Computed values

PBEsol run on red lead [Pbam, no. 55], aluminum incorporated on the lead sublattice (site 1 of 2), on 1 of 12 sublattice sites finished: calculated largest gap near EF = 0.634 eV, calculated energy of the lowest unoccupied state relative to the highest occupied state = 0.000 eV [lab value: undoped Pb3O4 (red lead, P42/mbc): band gap 2.14 eV]